HfPdAgGa (F-43m, no. 216), using the HfPdCuGa cell parameters
functional: GGA-PBEsol
DOS near E_F (about ±0.2 eV): 0.331 states/eV per atom
average v_F: 5.584 10⁵ m/s
free-carrier plasma energy averaged over all directions: 4.291 eV
direction-averaged ρλ: 15.68 10⁻¹⁶ Ω m²

FeCoNi2 (P4/mmm, no. 123)
functional: GGA-PBEsol
remark: without LO-TO splitting
highest Γ-point phonon frequency: 288 1/cm

HfMo2Si6 (C222, no. 21)
functional: PET-OMat-S (machine-learned potential)
remark: without LO-TO splitting
highest Γ-point phonon frequency: 410 1/cm

AlGa2NAs2 (Imm2), +1.5% uniaxial strain along [100]
functional: r²SCAN+D3(BJ)-ATM
cell volume per atom: 18.0 A^3/atom